Calculated properties

crystal & space group & system & functional & formation energy per atom [eV per atom] \\
\hline
TeTi$_{5}$ & C2/m, monoclinic & spin-paired calculation & DFT-r2SCAN & -0.23 \\
La$_{3}$O$_{6}$Y & R-3, rhombohedral & - & DFT-r2SCAN & -3.73 \\